Simulation summary

Ag (space group Fm-3m), free-standing 0.47 nm thick (111) film, 2 atomic layers, 300 K, current along [1-21] by PBEsol on rescaled r²SCAN geometries (remark: not checked against measurements) → ballistic conductance per unit width at E − E$_F$ = -0.2 eV 5.43 G₀/nm, ballistic conductance per unit width at E − E$_F$ = -0.1 eV 5.64 G₀/nm, ballistic conductance per unit width at E − E$_F$ = +0.1 eV 5.80 G₀/nm, ballistic conductance per unit width at E − E$_F$ = +0.2 eV 5.69 G₀/nm
cubic Rh (space group Fm$\bar{3}$m), freestanding (100) thin film (t = 0.19 nm), 1 atom thick, at 300 K, current in the [011] direction by DFT-r2SCAN (remark: not checked against measurements; magnetic here, unlike the bulk, perhaps spuriously) → ballistic conductance per unit width at E − E$_F$ = -0.2 eV 6.29 G₀/nm, ballistic conductance per unit width at E − E$_F$ = -0.1 eV 6.41 G₀/nm, ballistic conductance per unit width at E − E$_F$ = +0.1 eV 6.28 G₀/nm, ballistic conductance per unit width at E − E$_F$ = +0.2 eV 6.21 G₀/nm
cubic Al1 Ru1 (space group Pm$\bar{3}$m), freestanding (110) thin film (t = 1.05 nm), 5-atomic-layer film with current flowing along [1$\bar{1}$0] at 300 K by RPBE on rescaled r²SCAN geometries (remark: not checked against measurements; functionals differ widely on its moments) → ballistic conductance per unit width at E − E$_F$ = -0.2 eV 13.9 G₀/nm, ballistic conductance per unit width at E − E$_F$ = -0.1 eV 14.1 G₀/nm, ballistic conductance per unit width at E − E$_F$ = +0.1 eV 10.7 G₀/nm, ballistic conductance per unit width at E − E$_F$ = +0.2 eV 8.45 G₀/nm
cubic Ir (space group Fm$\bar{3}$m), freestanding (111) thin film (t = 1.11 nm), slab of 5 atomic layers, ordered H adlayer (7.8 atoms/nm²) on the top surface, 300 K, transport along [10$\bar{1}$] by PBEsol on rescaled r²SCAN geometries (remark: not checked against measurements) → ballistic conductance per unit width at E − E$_F$ = -0.2 eV 21.6 G₀/nm, ballistic conductance per unit width at E − E$_F$ = -0.1 eV 22.4 G₀/nm, ballistic conductance per unit width at E − E$_F$ = +0.1 eV 20.3 G₀/nm, ballistic conductance per unit width at E − E$_F$ = +0.2 eV 20.1 G₀/nm
cubic Al3 Sc1 (space group Pm$\bar{3}$m), freestanding (111) thin film (t = 0.71 nm), slab of 3 atomic layers, ordered Cl adlayer (3.5 atoms/nm²) on the top surface, 300 K, transport along [10$\bar{1}$] by PBEsol on rescaled r²SCAN geometries (remark: not checked against measurements) → ballistic conductance divided by width (G$_b$/W) 2.77 G₀/nm, area-specific ballistic conductance G$_{bal}$/A 0.304 ×10¹⁵ S/m², ballistic conductance per unit area normalised by its bulk value 0.528, CRTA conductivity divided by the bulk value at identical τ 0.249, ballistic conductance relative to the clean film along the same crystal direction 0.917
orthorhombic Si2 Ti1 (space group Fddd), freestanding (001) thin film (t = 0.64 nm), lattice parameters ordered a < b < c, thickness 3 atomic layers, top face covered with an ordered layer of adsorbed chlorine at 5.1 atoms/nm², [100] transport at 300 K by PBEsol on rescaled r²SCAN geometries (remark: not checked against measurements) → ballistic conductance divided by width (G$_b$/W) 4.56 G₀/nm, area-specific ballistic conductance G$_{bal}$/A 0.554 ×10¹⁵ S/m², ballistic conductance per unit area normalised by its bulk value 0.825, CRTA conductivity divided by the bulk value at identical τ 0.366, ballistic conductance relative to the clean film along the same crystal direction 0.891
MoP (space group P-6m2), free-standing 1.75 nm thick (0001) film, 11 atomic layers, both faces Mo-terminated, 300 K, current along [1-100] by PBEsol + non-self-consistent spin-orbit coupling on rescaled r²SCAN geometries (remark: not checked against measurements) → ballistic conductance per unit width at E − E$_F$ = -0.2 eV 15.4 G₀/nm, ballistic conductance per unit width at E − E$_F$ = -0.1 eV 14.4 G₀/nm, ballistic conductance per unit width at E − E$_F$ = +0.1 eV 12.9 G₀/nm, ballistic conductance per unit width at E − E$_F$ = +0.2 eV 13.1 G₀/nm
cubic Al1 Rh1 (space group Pm$\bar{3}$m), freestanding (100) thin film (t = 0.45 nm), thickness 3 atomic layers, two Al-terminated surfaces, T = 300 K, I ∥ [010] by RPBE on rescaled r²SCAN geometries (remark: not checked against measurements; the relaxation wasn't fully converged; functionals differ widely on its moments) → ballistic conductance per unit width at E − E$_F$ = -0.2 eV 5.55 G₀/nm, ballistic conductance per unit width at E − E$_F$ = -0.1 eV 6.23 G₀/nm, ballistic conductance per unit width at E − E$_F$ = +0.1 eV 7.17 G₀/nm, ballistic conductance per unit width at E − E$_F$ = +0.2 eV 7.61 G₀/nm
TiN (space group Fm-3m), free-standing 2.96 nm thick (100) film, 14 atomic layers, 300 K, current along [011] by RPBE on rescaled r²SCAN geometries (remark: not checked against measurements) → ballistic conductance divided by width (G$_b$/W) 45.6 G₀/nm, area-specific ballistic conductance G$_{bal}$/A 1.18 ×10¹⁵ S/m², ballistic conductance per unit area normalised by its bulk value 0.959, CRTA conductivity divided by the bulk value at identical τ 0.926
cubic Al1 Co1 (space group Pm$\bar{3}$m), freestanding (110) thin film (t = 1.2 nm), slab of 6 atomic layers, ordered N adlayer (8.9 atoms/nm²) on the top surface, 300 K, transport along [1$\bar{1}$0] by r²SCAN on rescaled PBEsol geometries (remark: not checked against measurements) → ballistic conductance divided by width (G$_b$/W) 4.23 G₀/nm, area-specific ballistic conductance G$_{bal}$/A 0.274 ×10¹⁵ S/m², ballistic conductance per unit area normalised by its bulk value 0.722, CRTA conductivity divided by the bulk value at identical τ 0.481, ballistic conductance relative to the clean film along the same crystal direction 0.645
cubic Cu (space group Fm$\bar{3}$m), freestanding (111) thin film (t = 3.1 nm), slab of 15 atomic layers, ordered N adlayer (9 atoms/nm²) on the top surface, 300 K, transport along [10$\bar{1}$] by PBEsol on rescaled r²SCAN geometries (remark: not checked against measurements) → ballistic conductance per unit width at E − E$_F$ = -0.2 eV 32.6 G₀/nm, ballistic conductance per unit width at E − E$_F$ = -0.1 eV 32.7 G₀/nm, ballistic conductance per unit width at E − E$_F$ = +0.1 eV 33.0 G₀/nm, ballistic conductance per unit width at E − E$_F$ = +0.2 eV 31.8 G₀/nm
hexagonal Ru (space group P6$_3$/mmc), freestanding (10$\bar{1}$0) thin film (t = 1.17 nm), 10 atomic planes, Ru termination top and bottom with bulk-truncated d$_{12}$ = 0.78 Å, ordered N adsorption on the top side, coverage 8.7 atoms/nm², 300 K, I ∥ [0001] by PBEsol on rescaled r²SCAN geometries (remark: not checked against measurements; functionals differ widely on its moments) → ballistic conductance per unit width at E − E$_F$ = -0.2 eV 10.9 G₀/nm, ballistic conductance per unit width at E − E$_F$ = -0.1 eV 11.8 G₀/nm, ballistic conductance per unit width at E − E$_F$ = +0.1 eV 14.1 G₀/nm, ballistic conductance per unit width at E − E$_F$ = +0.2 eV 13.9 G₀/nm
cubic Ta (space group Im$\bar{3}$m), freestanding (110) thin film (t = 3.98 nm), 17-atomic-layer film with current flowing along [1$\bar{1}$$\bar{1}$] at 300 K by RPBE on rescaled r²SCAN geometries (remark: not checked against measurements) → ballistic conductance divided by width (G$_b$/W) 71.0 G₀/nm, area-specific ballistic conductance G$_{bal}$/A 1.37 ×10¹⁵ S/m², ballistic conductance per unit area normalised by its bulk value 0.811, CRTA conductivity divided by the bulk value at identical τ 0.683
tetragonal Mo1 Si2 (space group I4/mmm), freestanding (001) thin film (t = 0.78 nm), 6 atomic layers, Si termination top and bottom, bulk-truncated d$_{12}$(Si–Mo) = 1.29 Å, ordered O adatoms (9.7 nm⁻²) on the top face only, 300 K, I ∥ [110] by RPBE on rescaled r²SCAN geometries (remark: not checked against measurements; partly reconstructed from the ideal cut) → ballistic conductance per unit width at E − E$_F$ = -0.2 eV 4.17 G₀/nm, ballistic conductance per unit width at E − E$_F$ = -0.1 eV 3.52 G₀/nm, ballistic conductance per unit width at E − E$_F$ = +0.1 eV 3.15 G₀/nm, ballistic conductance per unit width at E − E$_F$ = +0.2 eV 4.67 G₀/nm
IrAl (space group Pm-3m), free-standing 0.21 nm thick (110) film, 1 atomic layer, 300 K, current along [1-10] by DFT-r2SCAN (remark: not checked against measurements; magnetic here, unlike the bulk, perhaps spuriously) → ballistic conductance divided by width (G$_b$/W) 3.92 G₀/nm, area-specific ballistic conductance G$_{bal}$/A 1.43 ×10¹⁵ S/m², ballistic conductance per unit area normalised by its bulk value 4.69, CRTA conductivity divided by the bulk value at identical τ 5.98, majority-spin ballistic conductance fraction G$_{maj}$/(G$_{maj}$ + G$_{min}$) 47 %
cubic Co1 Si1 (space group P2$_1$3), freestanding (100) thin film (t = 1.1 nm), 20 atomic planes, top and bottom Co/Si-terminated and truncated 0.87 Å above the next Co/Si plane, ordered H adatoms on the top face at a coverage of 5.2 nm⁻², 300 K, in-plane transport along the better-conducting <100> axis by PBEsol on rescaled r²SCAN geometries (remark: not checked against measurements; functionals differ widely on its moments) → ballistic conductance divided by width (G$_b$/W) 4.42 G₀/nm, area-specific ballistic conductance G$_{bal}$/A 0.312 ×10¹⁵ S/m², ballistic conductance per unit area normalised by its bulk value 4.13, CRTA conductivity divided by the bulk value at identical τ 3.10, majority-spin ballistic conductance fraction G$_{maj}$/(G$_{maj}$ + G$_{min}$) 47 %, ballistic conductance relative to the clean film along the same crystal direction 0.880
cubic Mo (space group Im$\bar{3}$m), freestanding (100) thin film (t = 0.95 nm), 6-atomic-layer film with current flowing along [011] at 300 K by PBEsol on rescaled r²SCAN geometries (remark: not checked against measurements) → ballistic conductance divided by width (G$_b$/W) 11.6 G₀/nm, area-specific ballistic conductance G$_{bal}$/A 0.960 ×10¹⁵ S/m², ballistic conductance per unit area normalised by its bulk value 0.777, CRTA conductivity divided by the bulk value at identical τ 0.409
Co (space group P63/mmc), free-standing 0.4 nm thick (0001) film, 2 atomic layers, 300 K, current along [1-100] by RPBE on rescaled PBEsol geometries (remark: not checked against measurements) → ballistic conductance per unit width at E − E$_F$ = -0.2 eV 6.29 G₀/nm, ballistic conductance per unit width at E − E$_F$ = -0.1 eV 6.72 G₀/nm, ballistic conductance per unit width at E − E$_F$ = +0.1 eV 6.04 G₀/nm, ballistic conductance per unit width at E − E$_F$ = +0.2 eV 5.76 G₀/nm
RuSi (space group Pm-3m), free-standing 0.41 nm thick (110) film, 2 atomic layers, 300 K, current along [1-10] by PBEsol on rescaled r²SCAN geometries (remark: not checked against measurements) → ballistic conductance divided by width (G$_b$/W) 5.43 G₀/nm, area-specific ballistic conductance G$_{bal}$/A 1.02 ×10¹⁵ S/m², ballistic conductance per unit area normalised by its bulk value 2.26, CRTA conductivity divided by the bulk value at identical τ 1.10
cubic Ni1 Si2 (space group Fm$\bar{3}$m), freestanding (100) thin film (t = 0.45 nm), thickness 3 atomic layers, two Si-terminated surfaces, T = 300 K, I ∥ [001] by PBEsol on rescaled r²SCAN geometries (remark: not checked against measurements) → ballistic conductance per unit width at E − E$_F$ = -0.2 eV 8.55 G₀/nm, ballistic conductance per unit width at E − E$_F$ = -0.1 eV 8.81 G₀/nm, ballistic conductance per unit width at E − E$_F$ = +0.1 eV 8.48 G₀/nm, ballistic conductance per unit width at E − E$_F$ = +0.2 eV 8.33 G₀/nm
TaAs (space group I41md), free-standing 0.69 nm thick (100) film, 4 atomic layers, 300 K, current along [001] by PBEsol + non-self-consistent spin-orbit coupling on rescaled r²SCAN geometries (remark: not checked against measurements; very sensitive to the Fermi level) → ballistic conductance divided by width (G$_b$/W) 0.950 G₀/nm, area-specific ballistic conductance G$_{bal}$/A 0.107 ×10¹⁵ S/m², ballistic conductance per unit area normalised by its bulk value 5.51, CRTA conductivity divided by the bulk value at identical τ 4.01
NiAl (space group Pm-3m), free-standing 1.29 nm thick (100) film, 9 atomic layers, both faces Al-terminated, 300 K, current along [010] by DFT-r2SCAN (remark: not checked against measurements) → ballistic conductance divided by width (G$_b$/W) 15.4 G₀/nm, area-specific ballistic conductance G$_{bal}$/A 0.926 ×10¹⁵ S/m², ballistic conductance per unit area normalised by its bulk value 0.938, CRTA conductivity divided by the bulk value at identical τ 0.956
hexagonal C1 W1 (space group P$\bar{6}$m2), freestanding (0001) thin film (t = 1.85 nm), thickness 13 atomic layers, two W-terminated surfaces, T = 300 K, I ∥ [1$\bar{1}$00] by PBEsol on rescaled r²SCAN geometries (remark: not checked against measurements) → ballistic conductance per unit width at E − E$_F$ = -0.2 eV 10.5 G₀/nm, ballistic conductance per unit width at E − E$_F$ = -0.1 eV 9.95 G₀/nm, ballistic conductance per unit width at E − E$_F$ = +0.1 eV 7.92 G₀/nm, ballistic conductance per unit width at E − E$_F$ = +0.2 eV 7.60 G₀/nm
CoSi2 (space group Fm-3m), free-standing 0.71 nm thick (100) film, 5 atomic layers, both faces Si-terminated, with 7.1 O atoms/nm² adsorbed in an ordered layer on the top face, 300 K, current along [011] by PBEsol on rescaled r²SCAN geometries (remark: not checked against measurements) → ballistic conductance divided by width (G$_b$/W) 6.07 G₀/nm, area-specific ballistic conductance G$_{bal}$/A 0.664 ×10¹⁵ S/m², ballistic conductance per unit area normalised by its bulk value 0.825, CRTA conductivity divided by the bulk value at identical τ 0.494, ballistic conductance relative to the clean film along the same crystal direction 0.895